DFT results

compound, case, theory, remark, result
gaseous AlCl2(NHMe), name: dichloro(methylamido)aluminium, r2SCAN-D4//ωB97X-D3(BJ), not checked against measurements, adiabatic ionization energy 8.77 eV; adiabatic electron affinity 0.77 eV; anion vertical detachment energy 1.83 eV
gaseous GaMe2Et, name: ethyldimethylgallium, PBE0-D3(BJ)//ωB97X-D3(BJ), not checked against measurements, adiabatic ionization energy 7.94 eV
gaseous CCl2Br2, name: dibromodichloromethane, B2GP-PLYP-D3(BJ)//ωB97X-D3(BJ), not checked against measurements; the ion is at best metastable, adiabatic ionization energy (the cation is rearranged) 10.12 eV
gaseous ZrCl(OMe), name: chloro(methoxo)zirconium, r2SCAN-D4//ωB97X-D3(BJ), not checked against measurements; a ground state's spin is unsure, adiabatic ionization energy 6.41 eV; vertical electron affinity 0.74 eV; adiabatic electron affinity 0.77 eV